{"compound": "Al2InAg3Se6", "space_group": "I-4", "method": "HSE06 with spin–orbit coupling", "undoped Seebeck coefficient (900 K) [μV/K]": -822}